Computed values

Zr3Ti3GaBi2 (P-62m) | PBEsol+DMFT | largest lasting magnetic moment of any d shell in the paramagnetic regime: 0.109 μ_B | largest instantaneous d-shell moment m_inst: 1.649 μ_B | quasiparticle mass enhancement: 1.092
Zn2SiS4 (I-42d) | HSE06 hybrid DFT | theoretical density: 3.343 g cm⁻³ | average nearest-neighbor distance ⟨dNN⟩: 2.186 angstrom | lattice constant a: 8.469 angstrom | unit cell dimension c: 7.953 angstrom | mean first-shell distance at the S site: 2.129 angstrom